We ran DFT-PBEsol on PbCdSSe in R3m (+2% biaxial strain in the (11-20) plane) and found that its calculated minimum direct band gap is 0.889 eV.
We ran DFT-PBEsol on CsCl-type ruthenium monosilicide (-3% [110] uniaxial strain) and found that its lowest ω_opt(Γ) (< 0 if imaginary) is 190.2 cm-1.